DFT results

CoPt2 in I4/mmm by r2SCAN → mean density of states in a window of roughly ±0.2 eV centred on EF 0.707 states/eV per atom, average Fermi velocity 5.188 10⁵ m/s, spin polarization near the Fermi level -52.09 %, largest atomic spin magnetic moment 2.195 μB
ZrPdAl in No. 74 by AM05 → volume 17 Å^3/atom